Calculated properties

According to LDA, a neutral Al monovacancy (V_Al) (next to 8 Al, 2 Nb and 2 W) in tetragonal NbWAl6 (space group P4/mmm) (32-atom supercell, elemental reference states) (remark: doubtful: it includes the strain energy of another functional's geometry) has a defect formation energy of 1.52 eV.

According to revPBE, a neutral Hg vacancy (site 2 of 3) in CdHgS2 (space group P3m1) (36-atom cell) (remark: doubtful: the moment doesn't fit the electron count, so bands are partly filled on this k-mesh) has a total magnetization of the cell of 0.562 μ_B and a highest spin magnetic moment among all atomic sites of 0.087 μ_B.

According to r²SCAN, a (11-20)-oriented surface of rhombohedral CoNiGe2Si2 (space group R3m) (3.9 Å thin film) has a calculated energy gap of 0.00 eV.

At the LDA level, the (100) surface of Cu2Sb-type MnAlGe (space group P4/nmm) (9.6 Å film) shows a density of states N(E) averaged over approximately EF ± 0.2 eV of 0.594 states/eV per atom, a spin polarization near the Fermi level of -18.80 % and a highest spin magnetic moment among all atomic sites of 2.465 μ_B.